DFT results

When CaScO(AsO4) (space group C2/c) is calculated with r²SCAN, the largest ω_LO among the polar modes is 889 cm⁻¹.